With HSE, we obtain for GeMgN$_2$ in Pmc2$_1$ (temperature: 300) a κ$_L$ along c at 300 K (HSE06, phonon BTE) of 80.62 W m⁻¹ K⁻¹.